Computed values

reconstructed m-HfO₂(001), clean until 0.9 O per nm² were replaced by S, recoil ejection of HfS from the surface, E_kick = 21.61 eV away from the surface along its normal, on HfS as a whole incl. bridging ligands, single run, 5 Hf-O and 2 S-Hf anchoring bonds, Hf 0.88 Å below the topmost atom, 1.06 nm² cell, 0 K, fragment tracked as kicked atoms with attached ligands, dissociated ones removed
functional: r2SCAN molecular dynamics
restoring force acting on the outgoing fragment, t = 13.28 fs: 5.86 eV/Å
restoring force acting on the outgoing fragment, t = 24.08 fs: 5.78 eV/Å
restoring force acting on the outgoing fragment, t = 37.79 fs: 5.36 eV/Å
restoring force acting on the outgoing fragment, t = 52.39 fs: 4.77 eV/Å
restoring force acting on the outgoing fragment, t = 68.07 fs: 6.70 eV/Å
restoring force acting on the outgoing fragment, t = 88.67 fs: 7.96 eV/Å

elementary step Ni(C₂H₅)Cl* + * → Ni(C₂H₄)Cl* + H* on Ni₂Al₃(10-11) with Al termination
functional: harmonic transition-state theory on r2SCAN+rVV10//rev-vdW-DF2
remark: the same calculation in rev-vdW-DF2 missed its lab check on barriers; a bond is so stretched that an adsorbate may be little more than its pieces; the barrier may be too low, as DFT didn't follow the whole path
lg(k_rev/s⁻¹) at 300 °C, site-normalised, unit coverages: 9.3

V-substituted 4H-SiC (P63mc, 6.25% of Si atoms replaced, dopant density 3.0×10²¹ cm⁻³), periodic array of neutral dopants, site beside 4 C (quasi-cubic), at the undoped r2SCAN lattice, no spin-orbit coupling
functional: LAK on r2SCAN geometries
remark: not checked against measurements; one dopant per cell can't show mixed charge states
number of free carriers per dopant atom in the host bands: 0.00

W₅Si₃ [I4/mcm], Cl at a vacancy of W near W on Si's site, replacing one 8h Si atom
functional: DFT-r2SCAN
remark: not checked against measurements
formation energy relative to that of Cl on Si's site, at the 8h Si site: -0.22 eV

bare cubic TaN(100), distorted, surface Ta atom (bonded to 5 N, and to N of the adsorbate; 0.3 Å below the adsorbate-free surface's top heavy atom) beside intact adsorbed NO, coverage 0.65 per nm²
functional: r2SCAN+rVV10
remark: the thin slab distorts; the surface is metastable, as it has a lower form; a bond of the surface opens
minimum bond distance r_min(Ta–N): 2.22 Å
maximum Ta–N bond length: 2.47 Å
Ta(surface)-N(adsorbate) bond distance: 1.83 Å

gaseous VO(OEt)3⁺, doublet, cation of: triethoxooxovanadium
functional: ωB97X-D3(BJ)
energy of zero-point vibrations: 5.810 eV

InAlP₂ (P-4m2) with 6.25% of the P sites occupied by Ge (1.4×10²¹ cm⁻³), ordered alloy, neutral dopants in a periodic supercell, undoped r2SCAN lattice parameters, without SOC
functional: HSE06 on r2SCAN geometries
remark: not checked against measurements; its carriers are neither clearly free nor bound
ΔEC on doping (host-core aligned): 0.037 eV
band-unfolding weight of the CBM state: 99 %
Ge-projected weight of the conduction-band edge: 1.3 %

Mn_5/α-cristobalite SiO₂(101), F coverage 4.9 per nm², lowest-energy geometry found, no chemical reaction with the support
functional: rev-vdW-DF2
remark: the same calculation in r2SCAN+rVV10 missed its lab check; a much lower form may have been missed; rests on an intact structure that is metastable against reacting with the surface; a cluster changed between flat and heaped in this method; the flat form may be barely stable, or a saddle; the flat form isn't level
Eb/n relative to isolated adatoms (positive = attractive): 1.38 eV
E_detach (one atom to an isolated adatom): 2.73 eV
cohesive energy per atom of the adsorbed cluster, including its bonding to the surface, vs. free atoms (positive = bound): 1.52 eV
E_3 + E_2 − EN (adsorbed clusters, N the total number of atoms): 3.18 eV